* RhPdAs (space group P$\bar{6}$2m, no. 189), uniaxial strain ∥ [0001]: -2%: PET-OMAD-S (machine-learned potential) E$_{strain}$ 1.813 meV per atom, longitudinal stress in uniaxial tension (+) or compression (−) -1.948 GPa
* C$_{22}$H$_{18}$O$_2$ (space group P$\bar{1}$, no. 2), at 1 gigapascals: PBEsol+D3(BJ) (remark: doubtful) m$_e$* 8.12 m_0
* Pd3Sb (space group Pm-3m): r2SCAN meta-GGA atomic volume 16.3 A^3/atom
* Cd3Hg2ZnTe6 (space group Cm), +3% biaxial strain in the (001) plane, other dimensions held: r2SCAN meta-GGA mean in-plane stress (negative in compression) 2.483 GPa
* Rb$_2$CdGeTe$_4$ (space group I$\bar{4}$2m, no. 121): DFT (PBEsol) atomic volume 34.1 A^3/atom
* CrPt$_6$Al (space group P4/mmm, no. 123): PBEsol+DMFT largest persistent d-electron local moment in the paramagnet 3.354 μB, largest instantaneous d-shell moment m$_{inst}$ 3.640 μB
* BaGa$_2$Se$_4$ (space group Cccm, no. 66): r2SCAN meta-GGA direction-averaged hole mass m$_h$ (harmonic mean) 0.708 m_0
* ZrS$_2$I$_2$ (space group P$\bar{1}$, no. 2), (001)-plane biaxial strain: +1.5%: SevenNet-0+D3(BJ) (machine-learned potential) E$_{strain}$ 1.913 meV per atom, mean in-plane stress (negative in compression) 0.696 GPa
* BaSrIn4O8 (space group Pm): GLLB-SC computed VBM–CBM gap 4.27 eV
* Cu3BiTe4 (space group P-43m): DFT (PBEsol) formation energy -0.02 eV/atom
* SnGeSeTe (space group R3m, no. 160): mBEEF atomic volume 27.2 A^3/atom
* BaAl$_2$TiO$_6$ (space group R$\bar{3}$, no. 148): DD-r2SCANH computed VBM–CBM gap 6.36 eV
* C$_5$F$_2$BrI$_2$N (space group P2$_1$/c, no. 14): DFT-LDA computed VBM–CBM gap 2.82 eV
* calcium dicarbide (space group I4/mmm, no. 139), at 4 gigapascals: DFT (PBEsol) softest optical mode frequency at q = 0 (negative if unstable) 269.4 cm-1, mean clamped-ion dielectric constant 4.412, polarization-averaged long-wavelength refractive index 2.100; vs measured: CaC2 (I4/mmm) at ambient pressure: refractive index 1.75
* Mg$_2$InBi$_5$ (space group I4/mmm, no. 139): r2SCAN meta-GGA (remark: doubtful: it relaxed to a cell whose proportions differ from the given one's by over 8%) bulk elastic modulus 48 GPa
* Ru$_2$RhNiAl$_4$ (space group P4mm, no. 99): mBEEF atomic volume 12.7 A^3/atom